Calculated properties

With HSE06 hybrid DFT, we obtain for Zr4AlC2 [Cmcm] a calculated energy band gap of 0.00 eV.
Calculations on Rb16Hg7TiF32 [P4/mmm] with r2SCAN0 yield a calculated energy band gap of 2.31 eV.
With HSE06 hybrid DFT, we obtain for LiSrSb [Pnma] a calculated energy band gap of 1.21 eV.
With r2SCAN meta-GGA, we obtain for ThNiSi [I41md] a calculated energy band gap of 0.00 eV.